Q: What does LDA give for the (11-20) surface of Cd1 F1 P1 Zn1 [P-6m2] (4.0 Å thick film)?
A: The surface energy is 0.43 J m⁻².

Q: What does r2SCAN give for the (1 0 0) surface of Al6 Co2 Rh1 Ru3 [P2/m] (18.6 Å thick film) (remark: doubtful: it includes the strain energy of another functional's geometry)?
A: The surface energy is 2.53 J m⁻².

As measured, SiO2 (amorphous) has a mean surface energy of 0.259 J/m² (296 K, surface in air, HF solution calorimetry).
Task: estimate the PBE result for the (0 0 1) surface of stishovite (SiO2) (4.0 Å thick film) (remark: doubtful: it includes the strain energy of another functional's geometry).
Answer: surface energy 2.78 J m⁻²

Q: What does LDA give for the (1 0 0) surface of In1 N4 Sc1 Y2 [I-4m2] (12.0 Å thick film) (remark: doubtful: it includes the strain energy of another functional's geometry)?
A: The surface energy is 1.19 J m⁻².

Task: estimate the LDA result for the (11-20) surface of Al1 Ga1 N1 P1 [P3m1] (8.6 Å thick film).
Answer: surface energy 0.54 J m⁻²

Q: What does PBE+D3(BJ) give for the (11-20) surface of As1 Ga1 In2 N2 [P3m1] (5.4 Å thick film) (remark: doubtful: it includes the strain energy of another functional's geometry)?
A: The surface energy is 0.82 J m⁻².

Task: estimate the RPBE result for the (1 1 0) surface of Ir1 Ni1 Si2 [Pmm2] (8.9 Å thick film) (remark: doubtful: it includes the strain energy of another functional's geometry).
Answer: surface energy 1.01 J m⁻²

Q: What does PBEsol give for the (1 1 0) surface of B1 BaS (6.7 Å thick film)?
A: The surface energy is 0.79 J m⁻².

Measurements on Bi (phase not stated) find a mean surface energy of 0.501 J/m² (509 to 518 K).
Task: estimate the PBE result for the (11-20) surface of rhombohedral Bi [R-3m] (4.6 Å thick film).
Answer: surface energy 0.23 J m⁻²

Task: estimate the PBE result for the (11-20) surface of LiPt [P-6m2] (4.1 Å film).
Answer: surface energy 1.52 J m⁻²

Q: What does RPBE give for the (1 1 1) surface of In1 Ni3 [Pm-3m] (8.6 Å thick film) (remark: doubtful: it includes the strain energy of another functional's geometry)?
A: The surface energy is 1.22 J m⁻².

Task: estimate the r2SCAN result for the (0001) surface of trigonal Te (7.9 Å thick film) (remark: doubtful: it includes the strain energy of another functional's geometry).
Answer: surface energy 0.56 J m⁻²

Task: estimate the r2SCAN result for the (10-11) surface of Ge1 Sb2 Se2 Te2 [R-3m] (10.6 Å thick film).
Answer: surface energy 0.11 J m⁻²

Q: What does LDA give for the (11-20) surface of C1 In2 O1 [P-6m2] (3.9 Å thick film) (remark: doubtful: it includes the strain energy of another functional's geometry)?
A: The surface energy is 0.89 J m⁻².

Measurements on Mo (bcc, Im-3m) find a mean surface energy of 2.2 J/m².
Task: estimate the PET-OMAD-S (machine-learned potential) result for the (0 0 1) surface of body-centered cubic Mo (4.7 Å thick film).
Answer: surface energy 3.61 J m⁻²

Task: estimate the PET-OMAD-S (machine-learned potential) result for the (1 0 0) surface of Si1 Te1 Zr1 [P4/nmm] (20.4 Å thick film).
Answer: surface energy 1.48 J m⁻²